Na3BP2 (P21/c), compare: mixture by PBEsol => PBEsol band gap 1.84 eV